Simulation summary

| Compound | Space group | Case | Theory | Remark | Defect formation energy relative to the lowest-energy O site at the Zr-rich limit where a native defect becomes spontaneous [eV] | Defect formation energy relative to the lowest-energy O site at the Al-rich limit where a native defect becomes spontaneous [eV] | Relative formation energy of O (most stable site = 0) at chemical potentials midway between the two limits [eV] |
|---|---|---|---|---|---|---|---|
| Zr4Al3 | P6/mmm | interstitial O next to a vacancy of Zr, vacancy on the 2d Zr site | r2SCAN meta-GGA | not checked against measurements; a lower pair with a displaced host atom isn't counted; only metastable, as the same atoms are lower as a pair | 3.90 | 2.56 | 3.23 |